{"formula": "O8 Se3 Te1", "sg": "No. 6", "xc": "DD-r2SCANH", "calculated band gap [eV]": 5.62}
{"formula": "VBr3", "sg": "C2/m", "case": "spins ferromagnetic", "xc": "HSE06+D3(BJ)", "calculated band gap [eV]": 2.15}
{"formula": "Re3 S5 Se1", "sg": "No. 156", "xc": "r2SCAN+D3(BJ)", "calculated band gap [eV]": 0.00}
{"formula": "NaAuC2 (sodium gold carbide)", "sg": "No. 123", "case": "(001) in-plane biaxial strain of +2%", "xc": "HSE06 hybrid DFT", "calculated band gap [eV]": 2.25}
{"formula": "ordered In0.2Al0.8As0.2P0.2Sb0.6", "sg": "No. 1", "case": "P1 atomic arrangement with 60% mixed pairs", "xc": "LAK", "calculated band gap [eV]": 1.29}
{"formula": "Sr2Pb3O8 (strontium lead oxide)", "sg": "No. 12", "case": "lattice fixed to that of Sr2Sn3O8", "xc": "GW (G0W0 from PBEsol)", "calculated band gap [eV]": 2.82}
{"formula": "Ge1 Sc1 Si1", "sg": "No. 63", "xc": "r2SCAN meta-GGA", "calculated band gap [eV]": 0.00}
{"formula": "Cr2 N4 Nb1 W4 Zr1", "sg": "No. 107", "case": "+1.2% [001] uniaxial strain", "xc": "r2SCAN meta-GGA", "calculated band gap [eV]": 0.00}
{"formula": "intermetallic MnFeNi4Ga2", "sg": "No. 123", "case": "+2% [001] uniaxial strain", "xc": "HISS", "remark": "doubtful: it relaxed to a cell whose proportions differ from the given one's by over 8%", "calculated band gap [eV]": 0.00}
{"formula": "LaFeSe3 (lanthanum iron selenide)", "sg": "No. 62", "case": "ferromagnetic (010) sheets with alternating magnetization", "xc": "r2SCAN meta-GGA", "calculated band gap [eV]": 0.00}
{"formula": "ordered Sn0.5Ge0.5Se", "sg": "No. 6", "case": "+1.5% [010] uniaxial strain", "xc": "rev-vdW-DF2", "calculated band gap [eV]": 0.61}
{"formula": "NbRu5C4 (niobium ruthenium carbide)", "sg": "No. 123", "xc": "HSE06 hybrid DFT", "calculated band gap [eV]": 0.00}
{"formula": "Ti3Sn", "sg": "Cmcm", "case": "-1.5% biaxial strain in the (001) plane", "xc": "HSE06 hybrid DFT", "calculated band gap [eV]": 0.00}
{"formula": "Hf2Cu2AlSiAs2", "sg": "P-4m2", "xc": "HISS", "calculated band gap [eV]": 0.00}
{"formula": "intermetallic MoCo3Pt2Ni2", "sg": "No. 115", "case": "at a pressure of 4 GPa", "xc": "HISS", "calculated band gap [eV]": 0.00}
{"formula": "MnAg2Sn", "sg": "Fm-3m", "case": "on the lattice of MnPd2Sn", "xc": "DFT-LDA", "calculated band gap [eV]": 0.00}
{"formula": "Hf4NiPd7Pb4", "sg": "P-43m", "xc": "r2SCAN+rVV10", "calculated band gap [eV]": 0.00}
{"formula": "Ge2 Pd4 Si2 V2 Zr1", "sg": "No. 71", "case": "lattice fixed to that of Hf2ZrPd4Ge2Si2", "xc": "HSE06 hybrid DFT", "calculated band gap [eV]": 0.00}
{"formula": "PMCA silver zinc tin sulfide", "case": "P-42m atomic arrangement with 67% mixed pairs", "xc": "TASK", "calculated band gap [eV]": 1.29}
{"formula": "alpha-gallium oxide", "case": "strained +4.5% in shear between [11-20] and [1-100]", "xc": "r2SCAN meta-GGA", "calculated band gap [eV]": 3.40, "expt.": "unstrained Ga2O3 (α, corundum, R-3c): band gap 5.1 eV"}
{"formula": "hafnium diselenide (HfSe2)", "sg": "No. 62", "xc": "WC", "remark": "doubtful: the gap is so narrow that the bands may be crossed or inverted", "calculated band gap [eV]": 0.12, "expt.": "HfSe2 (CdI2 type, P-3m1): band gap 1.13 eV (indirect, optical absorption)"}
{"formula": "Ti2FeN", "sg": "R-3m", "xc": "HSE06 hybrid DFT", "calculated band gap [eV]": 0.00}
{"formula": "Zn7CuO8 (zinc copper oxide)", "sg": "No. 123", "case": "(110) in-plane biaxial strain of -2%", "xc": "r2SCAN meta-GGA", "calculated band gap [eV]": 0.00}
{"formula": "La2CoFeSi4 (lanthanum cobalt iron silicide)", "sg": "No. 38", "xc": "r2SCAN meta-GGA", "calculated band gap [eV]": 0.00}